Simulation summary

[r2SCAN+rVV10] metal-ferroelectric-metal stack of (111)-oriented Pca2_1 HfO2 and Ag(111) electrodes at zero bias, 6 cation planes thick, fcc Ag strained to fit the film, abrupt single-domain model, polarization counted from cubic fluorite, at the interface that the polarization points toward (remark: not checked against measurements; the electrode is strained by up to 7.0%; an electrode reconstructed): areal density of contacts from the film's O to the electrode's Ag = 6.7 per nm², shortest length of contacts from the film's O to the electrode's Ag = 2.30 Å, mean length of contacts from the film's O to the electrode's Ag = 2.39 Å, areal density of contacts from the film's Hf to the electrode's Ag = 17.8 per nm², shortest length of contacts from the film's Hf to the electrode's Ag = 3.08 Å, mean length of contacts from the film's Hf to the electrode's Ag = 3.43 Å